Computed values

| Formula | System | Functional | Remark | net growth per cycle (GPC) of Co at 100 °C [atoms/nm²] | net growth per cycle (GPC) of Si at 100 °C [atoms/nm²] | net growth per cycle (GPC) of Co at 200 °C [atoms/nm²] | net growth per cycle (GPC) of Si at 200 °C [atoms/nm²] |
|---|---|---|---|---|---|---|---|
| CoSi₂-on-CoSi₂(111) thermal ALD (Si-terminated starting surface, CoH(PF₃)₄ pulse then SiH₄ pulse) | doses: 10 Pa for 2 s then 100 Pa for 10 s, with 5 s purges | a mean-field microkinetic model on optB88-vdW//rev-vdW-DF2 (worse than guessing on published processes) | this model missed its lab check; growth from the precursor alone may be false; no growth of CoSi2; that may be false, as this functional puts deposition too far uphill | 0.00 | 0.00 | 0.00 | 0.00 |